Computed values

intermetallic ScAuAl [Pnma, #62], no spin
functional: DFT (r2SCAN)
rigidity modulus: 49 GPa
modulus of elasticity: 129 GPa

EuZnAsF [P4/nmm, #129]
functional: DFT (r2SCAN)
rigidity modulus: 34.5 GPa
modulus of elasticity: 87 GPa

intermetallic GdGaAl [P63/mmc, #194]
functional: DFT (r2SCAN)
rigidity modulus: 53 GPa
modulus of elasticity: 128 GPa

copper iron tin sulfide Cu2FeSnS4 [I-42m, #121]
functional: DFT (r2SCAN)
rigidity modulus: 29 GPa
modulus of elasticity: 78 GPa

β-KTe [P63/mmc, #194]
functional: r2SCAN+rVV10
rigidity modulus: 7 GPa
modulus of elasticity: 19 GPa

intermetallic ScBe2 [Fd-3m, #227]
functional: DFT-PBE
rigidity modulus: 68 GPa
modulus of elasticity: 164 GPa

LaPt2Ga [Cmcm]
functional: DFT-PBE
rigidity modulus: 34.7 GPa
modulus of elasticity: 95 GPa

dysprosium osmium boride DyOsB2 [Pnma, #62]
functional: DFT-PBE
rigidity modulus: 128 GPa
modulus of elasticity: 320 GPa

TiAsSe [P4/nmm, #129]
functional: r2SCAN+rVV10
rigidity modulus: 43 GPa
modulus of elasticity: 114 GPa

FeB2O4 [R-3, #148]
functional: r2SCAN+U
rigidity modulus: 90 GPa
modulus of elasticity: 238 GPa

strontium silicide SrSi2 [P-3m1, #164], no spin
functional: DFT (r2SCAN)
rigidity modulus: 40 GPa
modulus of elasticity: 98 GPa

KAgPo [Pnma]
functional: r2SCAN+rVV10
rigidity modulus: 16.3 GPa
modulus of elasticity: 41.8 GPa

intermetallic Sc2NiRh [Fm-3m, #225]
functional: DFT (r2SCAN)
rigidity modulus: 41 GPa
modulus of elasticity: 111 GPa

calcium yttrium gold silicide CaYAu2Si2 [P-6m2, #187]
functional: DFT (r2SCAN)
rigidity modulus: 30 GPa
modulus of elasticity: 77 GPa

Nb4C3 [R-3m]
functional: DFT (r2SCAN)
rigidity modulus: 156 GPa
modulus of elasticity: 392 GPa

thallium telluride TlTe [I4/mcm, #140]
functional: r2SCAN+rVV10
rigidity modulus: 15 GPa
modulus of elasticity: 38 GPa

lanthanum iridium silicide La3Ir4Si3 [Cmcm, #63]
functional: DFT-PBE
rigidity modulus: 38.5 GPa
modulus of elasticity: 105 GPa

Ti5Mo5Ge2B4 [I4]
functional: DFT (r2SCAN)
rigidity modulus: 152 GPa
modulus of elasticity: 370 GPa

ZrCuB [Pmmm]
functional: DFT (r2SCAN)
rigidity modulus: 97 GPa
modulus of elasticity: 246 GPa

cubic CsHgCl3
functional: r2SCAN+rVV10
rigidity modulus: 14 GPa
modulus of elasticity: 38 GPa

potassium nickel ruthenium hydride K2NiRuH6 [Fm-3m, #225]
functional: r2SCAN+rVV10
rigidity modulus: 52 GPa
modulus of elasticity: 125 GPa

barium copper scandium sulfide BaCuScS3 [Cmcm, #63]
functional: DFT (r2SCAN)
rigidity modulus: 39 GPa
modulus of elasticity: 98 GPa

silver palladium telluride AgPdTe2 [P-3m1, #164]
functional: r2SCAN+rVV10
rigidity modulus: 19 GPa
modulus of elasticity: 52 GPa

cesium iron tungsten oxide Cs3Fe2W9O30 [P1, #1]
functional: r2SCAN+U
rigidity modulus: 44 GPa
modulus of elasticity: 116 GPa

KTiNi5As2 [P4/mmm]
functional: DFT (r2SCAN)
rigidity modulus: 40.6 GPa
modulus of elasticity: 103 GPa

intermetallic Tc3Al [P4/mmm, #123]
functional: DFT (r2SCAN)
rigidity modulus: 90 GPa
modulus of elasticity: 242 GPa

molybdenum rhenium boride MoReB4 [P-6m2, #187]
functional: DFT (r2SCAN)
rigidity modulus: 258 GPa
modulus of elasticity: 612 GPa

ThPt2B2C [I4/mmm]
functional: DFT (r2SCAN)
rigidity modulus: 101 GPa
modulus of elasticity: 265 GPa

CoOF [Pnma, #62], no spin
functional: r2SCAN+U
rigidity modulus: 85.4 GPa
modulus of elasticity: 212 GPa

CaPt4Be4 [I4/mmm]
functional: DFT (r2SCAN)
rigidity modulus: 59 GPa
modulus of elasticity: 158 GPa

B2 YIr [Pm-3m]
functional: DFT (r2SCAN)
rigidity modulus: 46 GPa
modulus of elasticity: 124 GPa

yttrium aluminum fluoride YAlF6 [Fm-3m, #225], no spin
functional: DFT-PBE
rigidity modulus: 41 GPa
modulus of elasticity: 108 GPa